{"formula": "TlCdClF2", "sg": "P4mm", "xc": "rev-vdW-DF2", "vacuum potential step across an isolated monolayer [eV]": 4.81, "electron affinity (EA) of the free-standing layer [eV]": 4.53}
{"formula": "LuGaBr", "sg": "P-3m1", "xc": "r2SCAN+rVV10", "vacuum potential step across an isolated monolayer [eV]": 0.00}
{"formula": "orthorhombic PdSe2", "sg": "Pbca", "xc": "r2SCAN+rVV10", "vacuum potential step across an isolated monolayer [eV]": 0.00}
{"formula": "La2GeI2", "sg": "R-3m", "xc": "r2SCAN+D4", "vacuum potential step across an isolated monolayer [eV]": 0.00}
{"formula": "I-Cu2MoS4", "sg": "I-42m", "xc": "r2SCAN+rVV10", "vacuum potential step across an isolated monolayer [eV]": 0.00}
{"formula": "Ta3SI7", "sg": "P3m1", "xc": "r2SCAN+D3", "vacuum potential step across an isolated monolayer [eV]": 1.03}
{"formula": "Cd(NH2)I", "sg": "Pmma", "xc": "optB86b-vdW", "vacuum potential step across an isolated monolayer [eV]": 0.00}
{"formula": "Bi2AlTe2BrCl4", "sg": "C2/c", "xc": "r2SCAN+D4", "vacuum potential step across an isolated monolayer [eV]": 0.00}
{"formula": "Pb3Bi2Te6", "sg": "R-3m", "xc": "r2SCAN+rVV10", "vacuum potential step across an isolated monolayer [eV]": 0.00}
{"formula": "AlO(OH)", "sg": "Cmc2_1", "xc": "r2SCAN+rVV10", "vacuum potential step across an isolated monolayer [eV]": 0.00}